Simulation summary

S substituting for O (4-fold site) in La2ScPdO6 [C2/m] (1 in 18) was studied in HSE06 (remark: doubtful: the cell isn't fully relaxed), where its density of states within about 0.4 eV of the Fermi level equals 0.093 states/eV per atom.
Within PBEsol, Pd4 Pt4 Zn1 [No. 139] is found to have a lowest optical phonon at the zone centre (negative if imaginary) of 96.32 cm⁻¹.
Within HSE06, Ag-site Hg (HgAg) in Ag2 Al1 Bi1 S4 [No. 31] (site fraction 1/8) is found to have a calculated widest gap near the Fermi level of 1.381 eV and a calculated gap between filled and empty levels of 0.000 eV.
The (0001) surface plane of Co1 Ni1 [No. 166] (slab thickness = 8.0 Å) was studied in PBEsol, where its surface energy equals 2.27 J/m².